DFT results

BaTi4S8 (No. 166) by DFT-r2SCAN (remark: the magnetic order is undecided) -> net moment 0.04 μB/atom
Tl3HgBr5 (No. 123) by r²SCAN+rVV10 -> net moment 0.00 μB/atom
Tl2Ge2Te3 (C2) by r²SCAN+rVV10 -> net moment 0.00 μB/atom
TaAs (No. 109) by r²SCAN+rVV10 -> net moment 0.00 μB/atom